Simulation summary

With PET-OMat-S (machine-learned potential), we obtain for ordered MnSe₀.₅Te₀.₅ (Cm) a ΔEf of -0.21 eV atom⁻¹.

Calculations on Sb₂TaTi₅ (P4̄m2) (uniaxially strained by +2% along [001], zero transverse strain) with MACE-MPA-0 (machine-learned potential) yield a strain energy Es of 5.301 meV/atom and an axial stress under uniaxial loading (tensile positive) of 4.697 GPa.

Calculations on Se₄SiZn₂ (Fd3̄m) with LDA (remark: without LO-TO splitting) yield a highest-frequency Γ mode without LO–TO splitting of 358 cm⁻¹.

Calculations on AuP3O8 (C2/m) with SCAN+rVV10 yield a photon energy at which the absorption coefficient reaches 10 μm⁻¹ of 5.708 eV, a reflectance R at λ = 589 nm of 7.383 %, a real refractive index (589 nm) of 1.746, an imaginary part of the refractive index at 589 nm of 0.000, a real refractive index (193 nm) of 2.031 and an imaginary part of the refractive index at 193 nm of 0.259.

With r²SCAN, we obtain for Mo₆Ta₂W (C2/m) (-1% uniaxial strain parallel to [001]) a d_max from Mo to its first coordination shell of 2.790 Å and an average lateral strain of 0.316 %.

With r²SCAN, we obtain for AgIn2F7 (R-3m) a lattice constant a of 3.812 Å, a lattice parameter c of 31.78 Å, a density of 5.859 g cm⁻³ and a mean nearest-neighbour distance of 2.181 Å.

With MACE-MPA-0 (machine-learned potential), we obtain for As₄Ta₃W (Cm) a transverse sound velocity vt of the polycrystalline aggregate of 2.499 km/s and a Debye temperature from elastic constants of 322.8 K.

Calculations on AuCdF₅ (P1̄) with SevenNet-0 (machine-learned potential) yield a lowest zone-center optical phonon frequency (negative if imaginary) of 53.59 cm⁻¹.

With HSEsol, we obtain for BiKNaRb (P6₃mc) a photon energy at which the absorption coefficient reaches 10 μm⁻¹ of 1.753 eV, a reflectance R at λ = 589 nm of 38.33 %, a real refractive index (589 nm) of 3.293, an imaginary part of the refractive index at 589 nm of 1.711, a real refractive index (193 nm) of 0.789 and an imaginary part of the refractive index at 193 nm of 0.802.

With rev-vdW-DF2, we obtain for S₃Se₃Sn₂Ti (R3) a cell volume per atom of 23.7 Å³ per atom.

Calculations on Au₆VZn (P4/mmm) with LDA (remark: doubtful: it includes the strain energy of another functional's geometry) yield a ΔEf of 0.02 eV atom⁻¹.

Calculations on Co₆PtRh₃Ru₄ (Pm) with PBEsol yield a cell volume per atom of 12.5 Å³ per atom.

Calculations on HfS₂Se₂V (P3̄m1) with HSE06 yield a highest spin moment of any atom of 1.376 μB.

Calculations on TaMnPt6 (P4/mmm) with rVV10 yield a cell volume per atom of 16.0 Å³ per atom.

Calculations on CoPdRuV (Pmmm) with PBEsol yield a B0 of 268 GPa.

With r²SCAN, we obtain for Ta4N3 (I4/mmm) an electronic density of states near the Fermi level (within about 0.2 eV) of 0.268 states/eV per atom.